Simulation summary

In-Ga-Zn oxide (amorphous, 2:1:1 metal atomic ratio), O atom (bonded to 3 In and 1 Zn; 3.44 Å from the defect) at an O vacancy holding two H (charge +2; as one H on metal and a hydroxyl; the missing O was bonded to 4 In; nearest metals In at 2.0 Å, In at 2.3 Å, In at 2.4 Å, In at 2.7 Å and In at 3.6 Å) by r2SCAN meta-GGA (remark: not checked against measurements; a learned potential made the glass; without the cell's charged background, about 0.2 eV higher per unit of positive charge; with the core hole its sign may differ) → initial-state O 1s core-level shift (CLS) from the mean O binding energy in the defect-free film 0.18 eV, initial-state O 1s core-level binding energy shift relative to the same atom in the defect-free structure 0.36 eV
amorphous InGaZnO4 of low density (5.53 g/cm³), O atom (bonded to 1 In and 2 Ga; 2.72 Å from the defect) at an O vacancy holding one H (charge -1; as H on metal; the missing O was bonded to 2 In and 1 Ga; nearest metals Ga at 2.0 Å, In at 2.6 Å, In at 2.9 Å, Ga at 2.9 Å and Zn at 3.3 Å) by r2SCAN meta-GGA (remark: not checked against measurements; a learned potential made the glass; metals trap two of the electrons, and in HSE06 such forms are almost never as stable as charge +1; without the cell's charged background, about 0.2 eV higher per unit of positive charge; with the core hole its sign may differ) → initial-state O 1s core-level shift (CLS) from the mean O binding energy in the defect-free film 0.42 eV, initial-state O 1s core-level binding energy shift relative to the same atom in the defect-free structure 0.07 eV
In-Ga-Zn oxide (amorphous, 2:1:3 metal atomic ratio), O atom (bonded to 1 In, 1 Ga and 1 Zn; 2.79 Å from the defect) at an O vacancy holding one H (charge -1; as H on metal; the missing O was bonded to 2 In, 1 Ga and 1 Zn; nearest metals In at 2.1 Å, Zn at 2.1 Å, Ga at 2.1 Å, In at 2.2 Å and Zn at 3.3 Å) by r2SCAN meta-GGA (remark: not checked against measurements; a learned potential made the glass; metals trap two of the electrons, and in HSE06 such forms are almost never as stable as charge +1; includes a lasting rearrangement of the glass; without the cell's charged background, about 0.2 eV higher per unit of positive charge; with the core hole its sign may differ) → initial-state O 1s core-level shift (CLS) from the mean O binding energy in the defect-free film 0.09 eV, initial-state O 1s core-level binding energy shift relative to the same atom in the defect-free structure 0.18 eV
amorphous Ga-Zn-O with Ga:Zn = 1:5, O atom (bonded to 2 Ga and 1 Zn; 2.53 Å from the defect) at an O vacancy holding two H (charge +2; as one H on metal and a hydroxyl; the missing O was bonded to 2 Ga and 1 Zn; nearest metals Ga at 1.4 Å, Zn at 1.9 Å, Ga at 2.3 Å, Zn at 3.6 Å and Zn at 3.6 Å) by r2SCAN meta-GGA (remark: not checked against measurements; a learned potential made the glass; includes a lasting rearrangement of the glass; without the cell's charged background, about 0.2 eV higher per unit of positive charge; with the core hole its sign may differ) → initial-state O 1s core-level shift (CLS) from the mean O binding energy in the defect-free film 0.41 eV, initial-state O 1s core-level binding energy shift relative to the same atom in the defect-free structure 0.23 eV
In-Ga-Zn oxide (amorphous, 2:3:1 metal atomic ratio), O atom (bonded to 2 In and 2 Ga; 2.85 Å from the defect) at interstitial H (charge -1; as H on metal; nearest metals In at 1.8 Å, In at 2.1 Å, Ga at 2.9 Å, In at 3.0 Å and Ga at 3.4 Å) by r2SCAN meta-GGA (remark: not checked against measurements; a learned potential made the glass; usually not the lowest form at this charge; without the cell's charged background, about 0.2 eV higher per unit of positive charge; with the core hole its sign may differ) → initial-state O 1s core-level shift (CLS) from the mean O binding energy in the defect-free film -0.09 eV, initial-state O 1s core-level binding energy shift relative to the same atom in the defect-free structure -0.17 eV
In-Ga-Zn oxide (amorphous, 3:2:1 metal atomic ratio), O atom (bonded to 3 In and 1 Ga; 3.37 Å from the defect) at an O vacancy (charge +2; the missing O was bonded to 3 In and 1 Ga; nearest metals In at 2.1 Å, In at 2.5 Å, In at 2.5 Å, Ga at 2.8 Å and Ga at 3.7 Å) by r2SCAN meta-GGA (remark: not checked against measurements; a learned potential made the glass; without the cell's charged background, about 0.2 eV higher per unit of positive charge; with the core hole its sign may differ) → initial-state O 1s core-level shift (CLS) from the mean O binding energy in the defect-free film 0.17 eV, initial-state O 1s core-level binding energy shift relative to the same atom in the defect-free structure -0.25 eV
In-Ga-Zn oxide (amorphous, 10:1:1 metal atomic ratio), O atom (bonded to 2 In and 1 Ga; 2.36 Å from the defect) at an O vacancy holding one H (charge +1; as H on metal; the missing O was bonded to 2 In, 1 Ga and 1 Zn; nearest metals In at 2.1 Å, Zn at 2.2 Å, In at 2.2 Å, Ga at 2.4 Å and In at 3.6 Å) by r2SCAN meta-GGA (remark: not checked against measurements; a learned potential made the glass; without the cell's charged background, about 0.2 eV higher per unit of positive charge; with the core hole its sign may differ) → initial-state O 1s core-level shift (CLS) from the mean O binding energy in the defect-free film 0.17 eV, initial-state O 1s core-level binding energy shift relative to the same atom in the defect-free structure 0.53 eV
amorphous In-Ga-Zn oxide (In:Ga:Zn = 1:3:6), O atom (bonded to 3 Ga; 2.90 Å from the defect) at an O vacancy holding two H (charge +2; as one H on metal and a hydroxyl; the missing O was bonded to 1 Ga and 3 Zn; nearest metals Ga at 1.8 Å, Zn at 2.1 Å, Zn at 2.3 Å, Zn at 2.8 Å and Zn at 3.3 Å) by r2SCAN meta-GGA (remark: not checked against measurements; a learned potential made the glass; the structure isn't a minimum in HSE06; without the cell's charged background, about 0.2 eV higher per unit of positive charge; with the core hole its sign may differ) → initial-state O 1s core-level shift (CLS) from the mean O binding energy in the defect-free film 0.72 eV, initial-state O 1s core-level binding energy shift relative to the same atom in the defect-free structure -0.04 eV
amorphous In-Ga-O with In:Ga = 1:5, O atom (bonded to 2 In and 1 Ga; 3.10 Å from the defect) at interstitial H (charge +1; as a hydroxyl; nearest metals Ga at 2.3 Å, Ga at 2.4 Å, Ga at 2.5 Å, Ga at 2.8 Å and Ga at 3.4 Å) by r2SCAN meta-GGA (remark: not checked against measurements; a learned potential made the glass; includes a lasting rearrangement of the glass; without the cell's charged background, about 0.2 eV higher per unit of positive charge; with the core hole its sign may differ) → initial-state O 1s core-level shift (CLS) from the mean O binding energy in the defect-free film -0.11 eV, initial-state O 1s core-level binding energy shift relative to the same atom in the defect-free structure -0.05 eV
In-Ga-Zn oxide (amorphous, 4:2:3 metal atomic ratio), O atom (of a hydroxyl; neighbours Zn at 1.96 Å (which has 3 O), In at 2.08 Å (6 O); H at 0.970 Å; 0.97 Å from the defect) at an O vacancy holding two H (charge +2; as one H on metal and a hydroxyl; the missing O was bonded to 3 In and 1 Zn; nearest metals In at 2.0 Å, Zn at 2.1 Å, In at 2.3 Å, In at 2.7 Å and Ga at 3.1 Å) by r2SCAN meta-GGA (remark: not checked against measurements; a learned potential made the glass; without the cell's charged background, about 0.2 eV higher per unit of positive charge; with the core hole its sign may differ) → initial-state O 1s core-level shift (CLS) from the mean O binding energy in the defect-free film 0.50 eV, initial-state O 1s core-level binding energy shift relative to the same atom in the defect-free structure 1.45 eV
amorphous In-Ga-O with In:Ga = 1:2, O atom (bonded to 3 Ga; to 1 In and 2 Ga without the defect; 2.08 Å from the defect) at an O vacancy (charge +2; the missing O was bonded to 4 Ga; nearest metals Ga at 2.1 Å, Ga at 2.1 Å, Ga at 2.1 Å, Ga at 2.2 Å and Ga at 3.3 Å) by r2SCAN meta-GGA (remark: not checked against measurements; a learned potential made the glass; without the cell's charged background, about 0.2 eV higher per unit of positive charge; with the core hole its sign may differ) → initial-state O 1s core-level shift (CLS) from the mean O binding energy in the defect-free film 0.51 eV, initial-state O 1s core-level binding energy shift relative to the same atom in the defect-free structure 0.47 eV
amorphous In-Ga-O with In:Ga = 1:1, O atom (bonded to 1 In and 2 Ga; 2.35 Å from the defect) at an O vacancy holding two H (charge 0; as two H on metals; the missing O was bonded to 1 In and 2 Ga; nearest metals Ga at 1.9 Å, Ga at 2.0 Å, In at 2.2 Å, In at 3.5 Å and Ga at 3.7 Å) by r2SCAN meta-GGA (remark: not checked against measurements; a learned potential made the glass; with the core hole its sign may differ) → initial-state O 1s core-level shift (CLS) from the mean O binding energy in the defect-free film 0.49 eV, initial-state O 1s core-level binding energy shift relative to the same atom in the defect-free structure 0.04 eV